Simulation summary

formula & symmetry & system & expt. & theory & remark & result \\
\hline
gallium lutetium indium oxide GaLuIn$_2$O$_6$ & R3 & - & - & GGA-PBEsol & - & energy relative to the composition-weighted average of GaIn$_3$O$_6$ and GaLu$_3$O$_6$ in their R3 forms 5.768 meV/atom \\
CoPtGeSi (100) surface & P2$_1$ & d$_{slab}$ = 4.8 Å & - & GGA-PBEsol & doubtful: it includes the strain energy of another functional's geometry & surface energy σ 1.0 J m-2 \\
alpha-chromium (001) surface & - & d$_{slab}$ = 9.8 Å & Cr (Im-3m): mean surface energy = 2.3 J/m² (solid-vapor, at the melting point) & r²SCAN & doubtful: it includes the strain energy of another functional's geometry & surface energy σ 1.5 J m-2 \\
barium silver tin sulfide BaAg$_2$SnS$_4$ & I222 & substitutional antimony impurity at the tin site (Sb$_{Sn}$), 1 out of 4 & - & r²SCAN & - & cell parameter a 6.852 Å; b-axis lattice constant 7.257 Å; lattice parameter c 8.208 Å; avg. dopant–NN distance (4 neighbors) 2.499 Å; volumetric strain based on volume per atom 0.530 % \\
indium nitride (110) surface & F$\bar{4}$3m & d$_{slab}$ = 14.1 Å & - & r²SCAN & - & VBM depth below vacuum 5.3 eV \\
Ge$_2$Si$_5$ & Imm2 & substitutional arsenic impurity at the germanium site (As$_{Ge}$) (site 4 of 4), 1 out of 8 & - & MACE-MPA-0 (machine-learned potential) & - & ΔE$_{sub}$ 0.1 eV \\
Pb$_3$Sn$_3$S$_3$Te$_2$Se & Cm & - & - & GGA-PBEsol & - & volume per atom 28 Å³/atom \\
Pt2Si & I4/mmm & (100) surface, 9.9 Å film & - & GGA-PBE & - & surface energy σ 1.5 J m-2 \\
iron palladium & R$\bar{3}$m & - & - & MEAM (force field) & - & isotropic shear modulus μ (Hill approximation) 47.57 GPa; Young's modulus (Voigt–Reuss–Hill average) 130.5 GPa; elastic modulus C$_{11}$ 292.7 GPa; elastic modulus C$_{12}$ 161.7 GPa; elastic modulus C$_{13}$ 114.7 GPa; elastic modulus C$_{33}$ 203.1 GPa \\
L11 NiCu & R-3m & (10-10) surface, 5.8 Å film & - & GGA-PBE & - & electron work function 4.7 eV \\
barium gallium nitride Ba$_3$GaN$_3$ & - & film with its surfaces parallel to the (0001) planes, thickness t ≈ 8 Å (ordered-cell indices), Sc substitution at the outermost Ga sites & - & GGA-PBE & - & electron affinity 2.0 eV \\
rutile germanium dioxide (100) surface & - & d$_{slab}$ = 6.7 Å & - & GGA-PBE & - & VBM depth below vacuum 8.4 eV \\
Ni6GeSi & P4/mmm & Al substituting for Ni (next to 8 Ni and 4 Si), 4.17% Al & - & GGA-PBE & - & DOS within ~0.4 eV of E$_F$ 0.511 states/eV per atom \\
Cd$_5$BeS$_3$Se$_3$ & P3m1 & - & - & RPBE & - & computed largest eigenvalue gap in the neighborhood of the Fermi level 0.813 eV; computed energy gap between occupied and unoccupied states 0.813 eV \\
Ta$_3$V intermetallic & P2/m & biaxially strained by -0.8% in the (001) plane ({211} in cubic notation) & - & GGA-PBEsol & - & cell parameter a 2.780 Å; b-axis lattice constant 4.484 Å; lattice parameter c 5.377 Å \\
Ti2HfCN2 & Imm2 & (010) surface, 8.7 Å film & - & r²SCAN & - & mean nearest-neighbour distance 2.089 Å; extent of the slab's atomic coordinates along the surface normal 6.654 Å; smallest interatomic separation 2.000 Å \\
ordered CoGe$_{0.4}$Si$_{0.6}$ (100) surface & C2/m & d$_{slab}$ = 12.0 Å & - & GGA-PBEsol & - & mean nearest-neighbour distance 2.288 Å; extent of the slab's atomic coordinates along the surface normal 11.10 Å; smallest interatomic separation 2.174 Å \\
hcp silver & - & substitutional silicon impurity (Si$_{Ag}$), 1 out of 36 & - & LDA & - & DOS within ~0.4 eV of E$_F$ 0.275 states/eV per atom \\
rhombohedral GeBiSbTe₄ & R3m, no. 160 & - & - & rev-vdW-DF2 & - & harmonic mean of the directional hole effective masses 0.065 m_e \\
In3AsSb2 & P3m1 & (11-20) surface, 6.8 Å film & - & GGA-PBEsol & - & computed bandgap 0.2 eV \\
zirconium disilicide & - & film with its surfaces parallel to the (001) planes, roughly 9 Å in thickness, outermost Zr sites occupied by Ti & - & GGA-PBE & - & electron work function 4.6 eV \\
monoclinic copper(II) fluoride (010) surface & P2$_1$/c & d$_{slab}$ = 11.6 Å & - & GGA-PBEsol & - & computed bandgap 0.0 eV \\
lanthanum iron aluminum oxide La$_2$FeAlO$_6$ & R$\bar{3}$ & (11$\bar{2}$0) facet, d$_{slab}$ = 11.1 Å & - & GGA-PBE & not the ground state & surface energy σ 0.9 J m-2 \\
Hf$_3$CN$_2$ & P2$_1$/m & - & - & optB88-vdW & doubtful: it includes the strain energy of another functional's geometry & heat of formation -1.8 eV per atom \\
B2 TiZn (110) surface & Pm$\bar{3}$m & d$_{slab}$ = 4.4 Å & - & HSE & - & computed bandgap 0.0 eV \\
ZrTi2N3 & P-3m1 & neutral N vacancy (next to 6 Ti), 24-atom cell & - & GGA-PBE & - & average outward movement of the atoms coordinating the defect site 0.073 Å; largest host-atom relaxation distance 0.074 Å \\
WMoSi4 & C2/m & - & - & PET-MAD-S 1.6 (machine-learned potential) & without LO-TO splitting & ω$_{max}$(Γ) 435 cm^-1 \\
lanthanum cobalt copper silicide LaCoCuSi$_2$ & I$\bar{4}$m2 & substitutional nickel impurity at the cobalt site (Ni$_{Co}$), 1 out of 5 & - & GGA-PBEsol & - & cell parameter a 4.083 Å; lattice parameter c 9.688 Å; avg. dopant–NN distance (4 neighbors) 2.366 Å; volumetric strain based on volume per atom 0.101 % \\
Bi$_2$SSe$_2$ & R$\bar{3}$m & freestanding sheet, 1L nanosheet & - & r2SCAN+rVV10 & - & VBM depth below vacuum 6.2 eV \\
calcium nitride chloride (11$\bar{2}$0) surface & R$\bar{3}$m & d$_{slab}$ = 7.2 Å & - & HSE06@PBE & - & computed minimum vertical band gap 2.113 eV \\
CdMgO2 & R-3m & (10-10) surface, 3.6 Å film & - & GGA-PBEsol & - & surface energy σ 1.4 J m-2 \\
Ru2CoNi3Al6 & Cmmm & neutral C interstitial, 36-atom cell & - & AM05 & - & DOS within ~0.4 eV of E$_F$ 0.427 states/eV per atom \\